Computed values

Task: estimate the HSE result for InGa6As7 [R3m] (-2.4% biaxial strain in the (0001) plane, other dimensions held).
Answer: calculated band-gap energy 1.16 eV

Q: What does r²SCAN give for Sn3Ge2Si7 [P3m1]?
A: The cell parameter a is 4.077 angstrom, the lattice constant c is 20.00 angstrom, the crystallographic density Dx is 4.025 g/cm³, the mean nearest-neighbour distance is 2.433 angstrom, the shortest bond length from Si to its first coordination sphere is 2.340 angstrom and the largest Si–ligand distance in the first coordination shell is 2.604 angstrom.

Q: What does GGA-PBEsol give for W7Rh6 [R-3m]?
A: The volume per atom is 14.9 Å³/atom.

Q: What does MS1 give for Ag2S3 [Fdd2] (remark: doubtful: it relaxed to a cell whose proportions differ from the given one's by over 8%)?
A: The calculated lowest direct band-gap energy E_dir is 1.632 eV.